Simulation summary

TaTi3Si4 (Pmmm) by optB86b-vdW -> energy of formation -0.47 eV per atom
KMgBiH6 (P3m1) by PBEsol -> energy of formation 0.11 eV per atom